Relaxed structures from a DFT study of a Si vacancy near the interface of Si2N2O on Si(001)

They can include metastable forms and reference structures, such as a clean host or a free molecule. Learned potentials proposed many of the starting structures, and made any amorphous part.

A periodic cell (H16N100O50Si321, charge +2), relaxed in HSE06:
487
Lattice="11.5491 11.5491 0 -11.5491 11.5491 0 -0.0578 0.2343 28.0609" pbc="T T T"
N -3.325 11.73 0.035
O -4.216 7.475 0.096
O 7.344 7.502 0.086
O 2.37 12.613 0.122
N -0.253 0.255 0.163
N -0.254 11.861 0.236
N -8.059 14.891 0.358
N 3.393 15.082 0.436
Si -2.065 3.946 0.729
Si -5.004 11.54 0.695
Si 6.501 11.49 0.691
Si -2.108 15.582 0.679
Si 2.256 16.281 0.731
Si -5.666 7.649 0.862
Si 5.882 7.636 0.851
Si 1.367 7.798 0.9
Si -10.197 11.924 0.879
Si -6.464 15.259 0.921
Si 1.318 19.411 0.871
Si -1.11 19.462 0.936
Si -1.071 7.871 1.018
Si 9.67 11.695 0.976
Si 2.07 4.046 1.127
Si -1.838 11.79 1.087
Si 1.233 11.978 1.133
Si 5.062 15.257 1.061
Si -9.646 9.858 2.019
Si -1.986 17.543 1.985
Si -1.914 5.903 2.089
Si 5.963 9.638 2.107
Si -5.57 9.665 2.09
Si 1.916 9.819 2.07
Si -5.771 13.373 2.105
Si 5.579 5.717 2.18
Si 5.648 13.301 2.187
Si 5.606 17.29 2.225
Si -1.767 9.748 2.289
Si 9.469 13.638 2.254
Si -2.006 13.865 2.342
Si -1.798 21.278 2.253
Si 1.645 2.115 2.401
Si 1.926 6.001 2.358
Si 1.907 17.715 2.439
Si 1.165 13.191 3.278
Si 3.92 9.749 3.404
Si -7.636 9.766 3.358
Si -0.151 17.185 3.435
Si -3.909 17.374 3.427
Si -3.88 5.823 3.469
Si -7.766 13.464 3.478
Si -0.061 5.735 3.589
Si -3.748 9.626 3.569
Si 7.79 9.612 3.57
Si 0.142 9.656 3.632
Si 3.63 13.38 3.632
Si 7.55 13.524 3.598
Si -3.96 13.572 3.568
Si 0.106 21.225 3.592
Si -0.219 2.001 3.732
Si 3.827 5.927 3.687
Si 3.842 17.498 3.72
Si -0.439 14.883 4.003
Si -3.87 3.926 4.891
Si -3.842 7.713 4.919
Si 0.005 7.693 4.927
Si -7.659 7.919 4.925
Si 3.882 7.881 4.926
Si -7.687 11.593 4.875
Si -3.792 11.608 4.872
Si 0.24 11.606 4.882
Si 7.734 11.569 4.913
Si -7.705 15.422 4.855
Si 3.844 15.416 4.852
Si -3.873 15.488 4.878
Si -3.856 19.242 4.904
Si -0.008 19.184 4.863
Si -0.063 3.904 5.037
Si 3.919 11.522 4.987
Si -0.001 23.119 4.993
Si -1.819 15.295 6.06
Si -5.737 11.615 6.229
Si -1.808 11.633 6.171
Si -5.792 15.484 6.244
Si 1.927 19.316 6.235
Si -1.994 3.913 6.335
Si 1.942 3.866 6.263
Si -1.918 7.727 6.292
Si 1.945 7.743 6.281
Si -5.754 7.809 6.301
Si 5.79 7.784 6.301
Si -9.591 11.599 6.28
Si 5.844 11.571 6.306
Si 9.622 11.563 6.319
Si 5.771 15.477 6.273
Si -1.916 19.246 6.256
Si 2.026 11.499 6.359
Si 2.203 15.402 6.476
Si -1.845 17.247 7.503
Si -5.79 5.844 7.633
Si 1.964 5.788 7.613
Si -5.75 9.735 7.648
Si -1.887 9.708 7.588
Si -9.604 13.52 7.642
Si -1.9 13.506 7.58
Si 5.795 13.539 7.616
Si -5.761 13.551 7.59
Si -5.786 17.372 7.631
Si 1.935 17.396 7.626
Si 1.912 21.226 7.636
Si -1.943 5.819 7.684
Si 1.937 9.614 7.715
Si 5.807 9.683 7.691
Si 1.929 13.446 7.674
Si 9.61 13.515 7.655
Si -1.936 21.18 7.658
Si -3.801 17.298 8.917
Si 0.006 1.981 8.989
Si -3.871 5.82 9.026
Si 0.032 5.776 8.977
Si 3.852 5.792 9.012
Si -7.695 9.705 8.992
Si -3.819 9.738 8.987
Si -0.004 9.665 9.02
Si 3.876 9.671 9.044
Si -3.836 13.538 8.951
Si -0.014 13.524 8.999
Si 7.695 13.535 9.016
Si -7.675 13.554 8.979
Si 3.896 13.562 9.011
Si 0.009 17.314 8.968
Si 3.866 17.342 9.022
Si 0.001 21.219 9.006
Si 7.71 9.674 9.05
Si 0.018 7.697 10.318
Si 3.859 7.715 10.345
Si -3.861 7.777 10.316
Si -3.834 19.235 10.296
Si 0.019 19.248 10.301
Si 3.841 19.304 10.317
Si 0.015 3.878 10.393
Si -11.548 11.623 10.353
Si -0.001 11.615 10.362
Si 3.852 11.643 10.37
Si 7.689 11.635 10.396
Si -7.694 11.659 10.35
Si -3.848 11.661 10.367
Si -7.708 15.43 10.409
Si -3.843 15.421 10.369
Si 0.018 15.424 10.393
Si 3.834 15.438 10.427
Si 7.686 15.436 10.41
Si -1.917 7.712 11.631
Si -1.909 19.251 11.627
Si -5.79 7.724 11.673
Si 1.936 7.74 11.687
Si 5.782 7.675 11.67
Si -1.919 11.641 11.72
Si 9.637 11.639 11.722
Si -9.618 11.699 11.71
Si -5.789 11.666 11.738
Si 1.927 11.697 11.722
Si 1.932 19.291 11.676
Si -1.914 3.879 11.762
Si 1.916 3.882 11.808
Si 5.758 11.658 11.763
Si -5.777 15.41 11.761
Si -1.917 15.422 11.752
Si 1.909 15.432 11.818
Si 5.762 15.417 11.791
Si -1.909 9.641 12.939
Si -9.632 9.728 12.94
Si 1.92 9.722 12.947
Si -1.907 21.185 12.934
Si 5.726 9.638 12.953
Si -5.833 9.671 12.965
Si -1.96 5.847 13.055
Si 1.936 5.856 13.109
Si -5.773 17.338 13.098
Si -1.952 17.388 13.052
Si 1.938 17.412 13.107
Si 5.77 17.367 13.093
Si -1.877 1.967 13.174
Si -5.803 13.544 13.23
Si -1.876 13.516 13.172
Si 5.738 13.541 13.248
Si -9.645 13.53 13.254
Si 1.903 13.529 13.261
Si -3.866 9.532 14.196
Si 7.686 9.531 14.192
Si -7.759 9.689 14.319
Si 3.799 9.674 14.314
Si 0.013 9.818 14.274
Si 0.013 21.367 14.27
Si -0.041 5.986 14.385
Si -0.039 17.534 14.385
Si -3.859 5.77 14.461
Si 3.873 5.789 14.493
Si -3.802 13.478 14.518
Si 7.747 13.479 14.522
Si -3.854 17.311 14.46
Si 3.872 17.349 14.491
Si -0.018 2.032 14.686
Si -7.739 13.524 14.689
Si 3.806 13.52 14.7
Si -0.021 13.581 14.689
Si -3.879 11.357 15.588
Si 7.666 11.355 15.581
Si -3.941 7.744 15.725
Si 3.785 7.792 15.709
Si -0.016 7.993 15.665
Si -3.94 19.288 15.719
Si 3.788 19.349 15.708
Si -0.016 19.544 15.663
Si 0.007 4.186 15.847
Si 0.007 15.736 15.846
Si -3.73 3.885 15.896
Si -7.738 11.43 15.894
Si 3.812 11.418 15.89
Si -0.101 11.484 15.938
Si -3.725 15.429 15.898
Si -0.101 23.035 15.936
Si 3.819 3.994 16.071
Si 3.817 15.549 16.067
Si -1.991 8.223 16.91
Si -5.694 10.68 16.891
Si 5.856 10.676 16.891
Si -1.993 19.773 16.905
Si 5.66 8.163 17.048
Si 1.859 7.862 17.08
Si -5.888 8.168 17.052
Si 1.862 19.415 17.074
Si -2.174 11.115 17.168
Si 1.841 11.092 17.249
Si 9.369 11.117 17.158
Si -5.647 15.206 17.227
Si 5.897 15.21 17.224
Si -1.816 4.426 17.309
Si 1.806 4.641 17.322
Si -9.707 11.101 17.253
Si -1.815 15.976 17.312
Si 1.806 16.193 17.317
N 1.689 6.303 18.025
N 1.912 9.441 17.98
N -2.445 9.588 18.048
N 9.097 9.591 18.038
O -2.252 12.54 18.019
O 9.274 12.543 18.004
N 1.692 17.855 18.019
N 1.923 20.992 17.973
H -1.495 3.35 18.269
N -5.457 13.733 18.261
N 6.077 13.736 18.255
H -1.489 14.905 18.275
O 5.33 7.248 18.41
O -6.219 7.252 18.414
O 1.505 3.496 18.477
Si -1.779 6.588 18.466
O 1.503 15.045 18.47
Si -1.781 18.142 18.464
N -9.601 12.204 18.6
N 1.95 12.202 18.589
N -5.242 16.228 18.624
N 6.3 16.228 18.623
Si -5.387 12.037 18.727
Si 6.15 12.04 18.722
N -3.283 7.164 19.097
N -3.287 18.718 19.092
Si 1.734 2.204 19.417
Si 5.502 5.969 19.416
Si 1.73 13.748 19.402
Si 5.504 17.52 19.417
Si -3.245 8.857 19.481
Si 8.297 8.864 19.472
Si -2.698 12.994 19.498
Si 8.839 13.002 19.485
Si -4.907 14.8 19.507
Si 6.632 14.798 19.503
N -0.529 7.051 19.645
N -6.687 11.209 19.599
N 4.856 11.212 19.603
N -0.527 18.603 19.642
Si 1.114 6.56 19.678
Si 1.656 9.458 19.685
Si -8.227 11.891 19.71
Si 3.316 11.892 19.711
Si 1.117 18.11 19.67
Si 1.667 21.005 19.676
H -3.64 6.683 19.915
O -4.731 9.389 19.934
O 6.818 9.405 19.941
N -4.053 12.021 19.886
N 7.479 12.037 19.881
H -3.648 18.239 19.91
N 4.108 5.131 19.996
O 0.081 9.656 20.032
N -8.177 13.598 19.971
N 3.366 13.6 19.962
N -3.304 14.555 19.968
N 8.238 14.564 19.954
N 4.111 16.679 19.997
O 0.089 21.211 20.006
N 2.103 7.913 20.34
N 2.107 19.46 20.338
O 10.113 12.718 20.441
O -1.437 12.702 20.472
N -9.018 10.624 20.609
N 2.514 10.636 20.614
Si -0.704 8.407 20.724
Si -6.034 10.014 20.748
Si -7.433 14.964 20.662
Si 4.114 14.962 20.656
Si -0.699 19.97 20.706
N 1.339 5.314 20.775
O -5.286 6.473 20.827
O 6.258 6.481 20.823
Si 5.511 10.028 20.761
O -5.842 14.666 20.843
O 5.702 14.653 20.845
N 1.345 16.857 20.76
N 0.803 2.491 20.929
N -2.32 8.812 20.95
N 0.799 14.026 20.916
N -2.316 20.368 20.931
Si 2.995 5.476 21.236
Si 2.996 17.022 21.234
N -6.818 8.592 21.436
N 4.722 8.605 21.434
Si -0.711 2.071 21.579
Si -4.061 11.888 21.604
Si 7.466 11.912 21.598
Si -0.703 13.607 21.602
Si -3.119 3.275 21.665
Si -3.116 14.807 21.68
Si 1.342 15.438 21.748
O -1.509 3.498 21.772
Si 1.334 3.904 21.779
Si 3.071 8.141 21.803
O -1.506 15.033 21.792
Si 3.078 19.688 21.804
N 3.051 3.883 21.875
N 3.055 15.428 21.876
N -5.531 11.138 21.992
N 5.999 11.168 22.011
H -3.854 4.456 22.097
Si -5.642 7.449 22.103
Si 5.897 7.461 22.095
H -3.851 15.985 22.12
O -0.045 8.197 22.198
O -0.028 19.784 22.18
Si -9.132 10.783 22.282
Si 2.408 10.791 22.289
N 8.684 10.999 22.341
N -2.857 10.982 22.38
N 3.052 6.589 22.508
Si -2.868 9.299 22.498
Si 8.669 9.316 22.465
N -3.516 13.322 22.498
N 8.022 13.343 22.486
N 3.051 18.133 22.508
N 7.159 8.489 22.729
O -7.945 11.729 22.74
O 3.588 11.753 22.738
N -4.375 8.46 22.754
O -10.479 11.432 22.839
O 1.069 11.439 22.872
N -8.956 9.262 22.995
N 2.58 9.267 22.988
N -0.811 1.427 23.202
Si -6.423 11.878 23.223
N -0.803 12.976 23.238
Si 5.101 11.893 23.255
N 0.787 4.267 23.432
Si -2.423 12.279 23.43
Si 9.118 12.289 23.4
N -6.393 13.588 23.392
H -5.52 14.094 23.406
N 0.779 15.799 23.381
N -6.178 6.389 23.471
N 5.367 6.406 23.462
N 5.135 13.6 23.485
H 5.997 14.124 23.458
H -4.763 8.794 23.636
H 6.765 8.845 23.599
Si -0.475 19.665 23.729
Si -0.469 8.079 23.756
Si 0.794 1.094 23.882
O -3.634 6.008 23.894
N -1.045 6.505 23.95
N -1.821 9.145 23.946
Si 0.796 12.637 23.928
O -3.622 17.614 23.868
N -1.052 18.085 23.893
N -1.838 20.708 23.909
Si 3.761 5.981 23.982
N -9.368 13.682 23.966
N 2.164 13.698 24.003
Si 3.766 17.527 23.975
Si -7.694 14.162 24.299
Si -0.273 16.669 24.311
N 3.477 4.322 24.438
Si -0.252 5.105 24.421
Si 3.82 14.166 24.374
N 3.454 15.882 24.47
Si -5.05 5.997 24.644
Si 2.176 9.354 24.641
Si -5.043 17.532 24.607
Si 2.18 20.941 24.643
Si 1.872 3.691 24.667
Si 1.841 15.271 24.663
Si -2.36 5.945 24.839
N 0.864 8.213 24.848
N -6.133 11.372 24.82
Si -2.353 17.529 24.815
N 0.849 19.811 24.846
H -9.766 10.737 24.934
N 5.332 11.38 24.863
N 8.486 11.604 24.902
N -1.691 4.363 25.034
H 1.747 10.685 24.956
N -3.008 11.607 24.954
N -1.679 15.94 25.002
H -6.269 10.421 25.13
H 5.1 10.446 25.174
O -5.041 16.036 25.224
Si -2.327 10.07 25.314
Si 9.168 10.07 25.267
O 6.454 16.089 25.349
N 3.194 6.793 25.403
O -11.029 12.276 25.443
N 3.201 18.369 25.382
O 0.573 12.275 25.505
O -5.118 7.201 25.748
O 3.433 9.302 25.742
N 0.687 17.093 25.726
O 6.425 7.12 25.775
O -8.156 9.322 25.793
Si 1.505 18.559 25.811
N 0.662 5.53 25.867
Si 1.501 6.982 25.871
N -7.425 13.634 25.971
O 8.04 9.221 26.088
Si -6.121 12.544 26.066
Si 5.352 12.55 26.115
N 4.028 13.635 26.079
O -2.654 6.707 26.244
O -3.449 9.235 26.16
N -4.679 13.532 26.156
N 6.804 13.526 26.176
O -2.629 18.285 26.226
N 1.619 3.247 26.335
O -1.136 10.53 26.342
N 9.742 13.309 26.343
O -1.185 22.069 26.284
Si -3.275 12.582 26.413
Si 8.206 12.551 26.372
N -1.738 13.339 26.36
N 1.572 14.822 26.355
Si -1.785 15.029 26.437
Si -1.821 3.453 26.462
Si 10.934 12.051 26.536
Si -3.85 7.744 26.604
Si 3.535 7.947 26.645
Si -0.573 12.062 26.596
Si -4.688 15.2 26.585
Si -3.865 19.284 26.587
Si 3.534 19.495 26.648
Si 6.831 15.184 26.663
Si -8.619 13.994 27.138
Si 0.725 16.075 27.132
Si 0.777 4.423 27.25
Si 2.844 14.069 27.235
N -3.182 15.495 27.323
N -3.207 3.914 27.389
N 1.976 7.671 27.39
N 1.974 19.138 27.397
O -6.055 11.675 27.455
O 5.395 11.671 27.496
O -5.757 15.795 27.599
H -1.55 19.849 27.584
N -0.782 3.995 27.705
O 4.696 8.025 27.732
H -1.544 8.2 27.669
N -0.768 15.627 27.705
O 5.735 15.68 27.704
O -6.87 7.991 27.751
O -9.161 12.578 27.784
N 8.093 11.863 28.019

A periodic cell (H16N100O50Si321, charge +1, net moment 1 μB), relaxed in HSE06:
487
Lattice="11.5491 11.5491 0 -11.5491 11.5491 0 -0.0578 0.2343 28.0609" pbc="T T T"
O -4.21 7.498 0.087
O 7.347 7.497 0.092
N -0.231 0.24 0.155
N -0.296 11.79 0.216
O 2.289 12.67 0.187
N -8.047 14.896 0.355
N 3.426 15.07 0.456
Si -2.049 3.915 0.736
Si -5.043 11.497 0.655
Si 6.547 11.478 0.691
Si -2.067 15.458 0.719
Si 2.251 16.219 0.801
Si -5.662 7.644 0.86
Si 5.884 7.633 0.856
Si 1.358 7.826 0.904
Si -10.177 11.92 0.877
Si -6.45 15.249 0.929
Si 1.334 19.388 0.89
Si -1.077 7.817 1.005
Si -1.938 11.638 0.98
Si 9.699 11.656 0.973
Si 5.116 15.271 1.03
Si -1.094 19.37 0.997
Si 2.082 4.055 1.128
Si 1.138 12.03 1.185
Si -9.65 9.853 2.027
Si -1.904 5.87 2.095
Si 5.959 9.639 2.107
Si -5.597 9.654 2.09
Si 1.864 9.868 2.101
Si 5.858 13.344 2.129
Si -5.722 13.36 2.102
Si -1.928 17.416 2.068
Si 5.595 5.712 2.185
Si -2.021 13.595 2.225
Si 5.636 17.29 2.22
Si -1.993 2.062 2.253
Si -1.812 9.671 2.262
Si -1.797 21.237 2.252
Si 1.69 2.114 2.401
Si 1.937 6.02 2.356
Si 1.947 17.713 2.469
Si 0.109 13.339 3.236
Si -7.648 9.762 3.37
Si 3.899 9.763 3.387
Si -3.897 17.357 3.444
Si -3.864 5.819 3.475
Si -7.727 13.466 3.475
Si -0.049 5.75 3.593
Si -3.776 9.609 3.568
Si 7.787 9.611 3.572
Si 0.072 9.679 3.642
Si 3.969 13.44 3.562
Si -3.906 13.535 3.584
Si 7.672 13.544 3.605
Si -0.078 17.268 3.569
Si 0.099 21.272 3.602
Si -0.16 2.022 3.741
Si 3.837 5.932 3.687
Si 3.888 17.49 3.729
Si 0.097 15.262 4.755
Si -3.841 3.937 4.909
Si -3.853 7.708 4.927
Si -0.009 7.712 4.931
Si -7.66 7.917 4.932
Si 3.877 7.894 4.915
Si -7.706 11.597 4.878
Si -3.836 11.578 4.896
Si 0.019 11.633 4.899
Si 3.865 11.569 4.915
Si 7.716 11.575 4.909
Si -7.688 15.427 4.857
Si 3.882 15.422 4.871
Si -3.841 15.472 4.88
Si -3.851 19.243 4.909
Si 0.005 19.277 4.898
Si -0.013 0.051 5.005
Si -0.041 3.925 5.045
Si -5.773 11.608 6.245
Si -1.86 15.377 6.159
Si 1.951 15.395 6.206
Si -5.771 15.479 6.235
Si -1.97 3.926 6.341
Si 1.96 3.881 6.265
Si -1.93 7.734 6.304
Si -5.759 7.804 6.313
Si 1.938 7.769 6.271
Si 5.786 7.794 6.294
Si -9.604 11.608 6.29
Si -1.914 11.609 6.26
Si 1.933 11.607 6.265
Si 5.794 11.594 6.275
Si 9.602 11.578 6.325
Si 5.788 15.483 6.259
Si -1.92 19.269 6.277
Si 1.937 19.318 6.263
Si -5.791 5.838 7.642
Si 1.963 5.811 7.608
Si -9.632 9.685 7.647
Si -1.927 9.691 7.641
Si 1.913 9.691 7.639
Si -9.606 13.534 7.645
Si -1.927 13.53 7.615
Si 1.945 13.526 7.625
Si -5.768 13.554 7.597
Si 5.784 13.55 7.611
Si -1.88 17.299 7.576
Si 1.948 17.336 7.566
Si -5.788 17.377 7.622
Si -1.944 5.829 7.695
Si -5.763 9.729 7.662
Si 5.792 9.705 7.671
Si 9.605 13.528 7.661
Si -1.946 21.201 7.669
Si 0.034 17.324 8.949
Si 0.003 1.99 8.991
Si -3.878 5.825 9.031
Si 0.033 5.79 8.978
Si 3.849 5.805 9.004
Si -7.701 9.706 9.01
Si -3.849 9.729 9.024
Si 0.002 9.685 9.007
Si 3.846 9.707 9.005
Si 7.692 9.698 9.047
Si -3.855 13.55 8.975
Si 0.005 13.537 8.97
Si 7.682 13.544 9.01
Si -7.681 13.562 8.984
Si 3.862 13.56 8.98
Si -3.832 17.333 8.951
Si 3.829 17.343 8.987
Si 0 21.228 9.01
Si 0.024 7.716 10.31
Si 3.844 7.745 10.316
Si -3.876 7.77 10.339
Si 0.003 11.637 10.348
Si 0.024 19.249 10.295
Si -3.857 19.268 10.311
Si 3.837 19.287 10.308
Si 0.012 3.889 10.393
Si -11.549 11.631 10.356
Si -7.695 11.666 10.356
Si -3.859 11.668 10.383
Si 3.854 11.665 10.354
Si 7.683 11.651 10.398
Si -7.714 15.443 10.408
Si -3.859 15.437 10.383
Si 0.014 15.432 10.377
Si 3.829 15.441 10.403
Si 7.679 15.44 10.411
Si -1.915 7.724 11.626
Si -1.91 19.26 11.618
Si -5.81 7.722 11.681
Si 5.757 7.704 11.667
Si 1.937 7.752 11.681
Si 9.633 11.646 11.72
Si -9.62 11.704 11.714
Si -1.914 11.651 11.713
Si 1.929 11.706 11.71
Si -1.917 15.432 11.744
Si 1.932 19.295 11.674
Si -1.919 3.885 11.759
Si 1.912 3.89 11.807
Si -5.797 11.672 11.751
Si 5.746 11.665 11.758
Si -5.79 15.423 11.768
Si 1.907 15.437 11.802
Si 5.746 15.421 11.779
Si -9.632 9.73 12.939
Si -1.907 9.652 12.936
Si 1.922 9.735 12.941
Si -1.907 21.191 12.932
Si -5.838 9.671 12.967
Si 5.72 9.656 12.959
Si -1.956 17.397 13.044
Si -1.959 5.855 13.051
Si 1.935 5.866 13.104
Si -5.786 17.358 13.093
Si 1.933 17.412 13.101
Si 5.761 17.363 13.095
Si -1.88 1.973 13.172
Si -1.878 13.525 13.166
Si 5.732 13.55 13.241
Si -5.81 13.553 13.236
Si -9.647 13.537 13.253
Si 1.901 13.537 13.251
Si -3.868 9.539 14.191
Si 7.684 9.535 14.19
Si -7.763 9.691 14.322
Si 3.795 9.685 14.316
Si 0.015 9.823 14.269
Si 0.012 21.369 14.269
Si -0.042 5.99 14.382
Si -3.86 17.322 14.449
Si -0.043 17.538 14.379
Si -3.864 5.774 14.454
Si 3.867 5.798 14.492
Si -3.804 13.484 14.514
Si 7.741 13.484 14.516
Si 3.865 17.348 14.491
Si -0.02 2.035 14.684
Si -7.744 13.529 14.692
Si 3.801 13.525 14.695
Si -0.021 13.585 14.681
Si -3.88 11.362 15.583
Si 7.665 11.36 15.58
Si -3.941 7.748 15.718
Si 3.784 7.8 15.709
Si -0.013 7.998 15.66
Si -3.94 19.294 15.717
Si 3.784 19.349 15.707
Si -0.017 19.545 15.66
Si 0.009 4.189 15.842
Si 0.006 15.739 15.841
Si -3.732 3.888 15.891
Si -7.743 11.433 15.895
Si 3.81 11.427 15.892
Si -0.1 11.489 15.933
Si -3.729 15.439 15.888
Si -0.103 23.038 15.935
Si 3.817 4 16.069
Si 3.814 15.549 16.068
Si -1.99 8.225 16.899
Si -5.696 10.682 16.884
Si 5.854 10.68 16.889
Si -1.993 19.776 16.903
Si -5.889 8.168 17.047
Si 5.661 8.168 17.047
Si 1.861 7.866 17.077
Si 1.86 19.414 17.073
Si -2.174 11.117 17.158
Si 1.841 11.098 17.249
Si 9.367 11.12 17.156
Si -5.648 15.214 17.22
Si 5.896 15.21 17.223
Si -1.816 4.426 17.302
Si 1.808 4.642 17.318
Si -9.71 11.101 17.253
Si -1.818 15.981 17.302
Si 1.804 16.191 17.315
N 1.694 6.303 18.021
N 1.914 9.445 17.979
N -2.445 9.589 18.039
N 9.098 9.594 18.04
O -2.249 12.544 18.009
O 9.273 12.545 18.005
N 1.691 17.852 18.02
N 1.919 20.991 17.974
H -1.496 3.354 18.267
N -5.459 13.738 18.254
N 6.079 13.736 18.258
H -1.498 14.909 18.267
O -6.219 7.25 18.412
O 5.332 7.253 18.412
O 1.507 3.498 18.477
Si -1.776 6.587 18.452
O 1.5 15.046 18.473
Si -1.781 18.142 18.459
N -9.603 12.205 18.601
N 1.95 12.204 18.594
N -5.242 16.232 18.62
N 6.299 16.226 18.624
Si -5.39 12.04 18.716
Si 6.152 12.04 18.724
N -3.283 7.16 19.082
N -3.286 18.718 19.09
Si 1.735 2.206 19.415
Si 5.504 5.972 19.415
Si 1.733 13.751 19.405
Si 5.503 17.519 19.416
Si -3.244 8.853 19.467
Si 8.3 8.864 19.471
Si -2.697 12.999 19.486
Si 8.839 13.003 19.486
Si -4.906 14.803 19.5
Si 6.632 14.798 19.506
N -0.525 7.047 19.633
N -6.687 11.209 19.594
N 4.859 11.214 19.609
N -0.526 18.597 19.64
Si 1.119 6.559 19.672
Si 1.66 9.458 19.683
Si -8.227 11.89 19.707
Si 3.318 11.893 19.712
Si 1.117 18.106 19.671
Si 1.667 21 19.677
H -3.638 6.679 19.901
O -4.728 9.389 19.927
O 6.821 9.405 19.945
N -4.053 12.026 19.871
N 7.481 12.036 19.884
H -3.644 18.239 19.909
N 4.111 5.133 19.995
O 0.085 9.654 20.03
N -8.176 13.598 19.969
N 3.368 13.602 19.966
N -3.303 14.558 19.96
N 8.237 14.564 19.959
N 4.111 16.68 20.001
O 0.091 21.204 20.016
N 2.109 7.913 20.336
N 2.109 19.455 20.339
O 10.115 12.72 20.441
O -1.432 12.711 20.457
N -9.016 10.621 20.606
N 2.518 10.636 20.615
Si -0.7 8.399 20.712
Si -6.033 10.012 20.742
Si -7.431 14.964 20.657
Si 4.115 14.963 20.661
Si -0.699 19.959 20.708
N 1.343 5.316 20.775
O -5.283 6.471 20.823
O 6.259 6.48 20.824
Si 5.515 10.028 20.764
O -5.84 14.666 20.837
O 5.703 14.654 20.85
N 1.344 16.857 20.768
N 0.804 2.494 20.928
N -2.317 8.796 20.933
N 0.805 14.029 20.923
N -2.314 20.361 20.932
Si 2.999 5.478 21.236
Si 2.997 17.023 21.239
N -6.818 8.59 21.433
N 4.726 8.605 21.437
Si -0.709 2.072 21.579
Si -4.059 11.885 21.585
Si 7.473 11.907 21.6
Si -0.701 13.608 21.595
Si -3.119 3.271 21.669
Si -3.115 14.805 21.672
O -1.509 3.498 21.775
Si 1.337 3.906 21.779
Si 3.075 8.14 21.801
O -1.504 15.033 21.789
Si 1.344 15.441 21.76
Si 3.079 19.683 21.804
N 3.054 3.883 21.872
N 3.057 15.429 21.882
N -5.527 11.137 21.985
N 6.006 11.164 22.017
H -3.856 4.449 22.105
Si -5.641 7.446 22.1
Si 5.901 7.458 22.099
H -3.851 15.981 22.117
O -0.038 8.182 22.183
O -0.03 19.76 22.181
Si -9.129 10.781 22.278
Si 2.415 10.789 22.29
N -2.846 10.976 22.34
N 8.692 10.994 22.34
N 3.059 6.59 22.507
Si -2.866 9.293 22.474
Si 8.674 9.31 22.467
N -3.512 13.316 22.482
N 8.027 13.337 22.49
N 3.054 18.131 22.513
N -4.377 8.463 22.741
N 7.164 8.483 22.733
O -7.942 11.731 22.728
O 3.598 11.744 22.747
O -10.474 11.432 22.837
O 1.076 11.436 22.87
N -8.957 9.261 22.991
N 2.582 9.264 22.987
N -0.806 1.426 23.201
Si -6.421 11.88 23.214
N -0.8 12.97 23.226
Si 5.111 11.881 23.268
N 0.791 4.271 23.432
Si -2.417 12.266 23.401
Si 9.126 12.282 23.401
N -6.39 13.59 23.382
H -5.516 14.093 23.401
N 0.789 15.8 23.403
N -6.174 6.38 23.468
N 5.372 6.402 23.469
N 5.145 13.588 23.507
H 6.005 14.114 23.482
H -4.76 8.803 23.622
H 6.778 8.828 23.611
Si -0.463 8.074 23.742
Si -0.473 19.646 23.733
Si 0.8 1.095 23.878
O -3.624 6.029 23.878
N -1.039 6.503 23.948
N -1.817 9.137 23.913
Si 0.798 12.632 23.925
O -3.617 17.607 23.869
N -1.049 18.067 23.91
N -1.831 20.698 23.907
Si 3.763 5.985 23.986
N -9.365 13.687 23.955
N 2.173 13.686 24.009
Si 3.769 17.52 23.982
Si -7.691 14.168 24.286
Si -0.266 16.658 24.345
N 3.48 4.327 24.432
Si -0.247 5.106 24.426
Si 3.829 14.148 24.398
N 3.471 15.868 24.477
Si -5.039 5.976 24.63
Si 2.179 9.353 24.64
Si -5.036 17.528 24.615
Si 2.181 20.928 24.64
Si 1.877 3.692 24.664
Si 1.858 15.257 24.669
Si -2.357 5.942 24.831
N 0.864 8.215 24.841
N -6.146 11.37 24.813
Si -2.354 17.509 24.825
N 0.854 19.796 24.843
H -9.771 10.722 24.936
N 5.34 11.365 24.875
N -3.022 11.583 24.904
N 8.497 11.594 24.902
N -1.689 4.361 25.03
H 1.754 10.686 24.955
N -1.677 15.921 25.017
H -6.321 10.426 25.124
H 5.101 10.432 25.184
O -5.015 16.035 25.241
Si -2.34 10.05 25.278
Si 9.183 10.06 25.269
O 6.507 16.05 25.301
N 3.191 6.796 25.408
O -11.013 12.277 25.439
N 3.196 18.354 25.39
O 0.566 12.274 25.501
O 3.438 9.302 25.74
O 6.43 7.125 25.774
O -5.127 7.152 25.761
O -8.142 9.309 25.775
N 0.668 17.098 25.771
Si 1.502 18.554 25.829
N 0.66 5.538 25.872
Si 1.497 6.991 25.875
N -7.433 13.647 25.956
O -3.467 9.205 26.103
O 8.065 9.208 26.098
Si -6.146 12.545 26.059
Si 5.361 12.531 26.133
N -4.693 13.517 26.144
N 4.024 13.604 26.107
O -2.658 6.691 26.242
N 6.812 13.51 26.19
O -2.636 18.26 26.235
N 1.624 3.255 26.332
O -1.148 10.505 26.301
N -1.766 13.3 26.342
N 9.758 13.304 26.333
O -1.164 22.061 26.276
Si -3.305 12.537 26.361
Si 8.224 12.541 26.374
N 1.597 14.827 26.359
Si -1.787 14.993 26.444
Si -1.813 3.448 26.459
Si 10.951 12.045 26.532
Si -3.858 7.726 26.593
Si -0.588 12.035 26.579
Si -4.675 15.182 26.599
Si 6.845 15.177 26.65
Si -3.859 19.274 26.595
Si 3.535 19.489 26.649
Si 3.534 7.951 26.651
Si -8.614 14.004 27.136
Si 0.736 16.054 27.158
Si 0.785 4.428 27.251
Si 2.845 14.064 27.265
N -3.2 3.894 27.396
N 1.971 7.69 27.392
N -3.171 15.454 27.354
N 1.975 19.158 27.398
O -6.139 11.682 27.451
O 5.417 11.655 27.513
O 5.723 15.73 27.639
O -5.748 15.783 27.602
H -1.535 19.732 27.641
N -0.774 3.992 27.698
O -6.866 7.985 27.747
O 4.697 8.02 27.735
H -1.541 8.158 27.653
N -0.749 15.554 27.711
O -9.152 12.585 27.776
N -3.453 11.817 27.978
N 8.13 11.838 28.008
